When gaseous Te(NH2) (name: amidotellurium) is calculated with CCSD(T)//ωB97X-D3(BJ) (remark: not checked against measurements; a ground state's spin is unsure), the adiabatic ionisation potential (AIP) is 8.14 eV.